First-principles data

PBE0-D3(BJ)//ωB97X-D3(BJ) gives gas-phase loss of an F atom from NbF5(thf), giving NbF4(thf) (thf: tetrahydrofuran) (remark: not checked against measurements) a bond strength (BDE, 0 K) of 5.29 eV. CCSD(T)//ωB97X-D3(BJ) gives the gas-phase dissociation GaMe3(SMe2) → GaMe2(SMe2) + CH3 (remark: not checked against measurements) a bond strength (BDE, 0 K) of 3.30 eV. r²SCAN-D4//ωB97X-D3(BJ) gives the gas-phase dissociation AsMe2(OtBu) → AsMe(OtBu) + CH3 (remark: not checked against measurements) a bond strength (BDE, 0 K) of 2.45 eV. ωB97M-V//ωB97X-D3(BJ) gives the gas-phase dissociation Co(CO)(NO)(thf) → Co(NO)(thf) + CO (thf: tetrahydrofuran) (remark: not checked against measurements; spin-contaminated) a bond strength (BDE, 0 K) of 1.23 eV. CCSD(T)//ωB97X-D3(BJ) predicts that the gas-phase dissociation TiCl2(OMe)2 → TiCl(OMe)2 + Cl (remark: not checked against measurements; some of this molecule's thresholds have a large triples correction) has a bond strength (BDE, 0 K) of 4.23 eV. ωB97M-V//ωB97X-D3(BJ) predicts that the gas-phase dissociation Ni(OH)(iPr-amd) → Ni(OH) + iPr-amd (iPr-amd: N,N'-diisopropylacetamidinato) (remark: not checked against measurements) has a bond strength (BDE, 0 K) of 3.73 eV. CCSD(T)//ωB97X-D3(BJ) predicts that the gas-phase dissociation GeCl3(NMe2) → GeCl3 + NMe2 (remark: not checked against measurements) has a bond strength (BDE, 0 K) of 3.25 eV. PBE0-D3(BJ)//ωB97X-D3(BJ) predicts that the gas-phase dissociation VCl3(OtBu) → VCl3 + OtBu (remark: not checked against measurements) has a bond strength (BDE, 0 K) of 3.32 eV. CCSD(T)//ωB97X-D3(BJ) gives the removal of CO from gaseous Mn(OH)(CO)3 to leave Mn(OH)(CO)2 (remark: not checked against measurements; some of this molecule's thresholds have a large triples correction; a ground state's spin is unsure; spin-contaminated) a bond strength (BDE, 0 K) of 1.70 eV. B2GP-PLYP-D3(BJ)//ωB97X-D3(BJ) gives the gas-phase dissociation Ti(vinyl)(NMe2)3 → Ti(NMe2)3 + C2H3 (remark: not checked against measurements) a bond strength (BDE, 0 K) of 3.39 eV. PBE0-D3(BJ)//ωB97X-D3(BJ) predicts that the removal of NCO from gaseous V(NCO)4 to leave V(NCO)3 (remark: not checked against measurements; a structure keeps a stray imaginary mode) has a bond strength (BDE, 0 K) of 3.29 eV. r²SCAN-D4//ωB97X-D3(BJ) gives the gas-phase dissociation RhCp(CO)(thf) → RhCp(thf) + CO (thf: tetrahydrofuran) (remark: not checked against measurements) a bond strength (BDE, 0 K) of 2.49 eV.